Computed values

Task: estimate the r²SCAN result for Na4BrCl3 (Pm-3m) (remark: doubtful: the differences between the cells may be largely numerical noise or rounding).
Answer: mean atomic volume 23.0 Å3/atom

Q: What does r²SCAN give for Sc₅CuSe₂S₆ (R3m)?
A: The mean atomic volume is 21.9 Å3/atom.